DFT results

At the hybrid DFT (HSE06) level, diffusion of the As interstitial or interstitialcy along the Σ19 (331)[1-10] symmetric tilt grain boundary in diamond-cubic Si (charge 0) (remark: not checked against measurements) shows a defect formation energy difference ΔE_f (segregated minus in bulk Si, negative if bound) of -1.98 eV.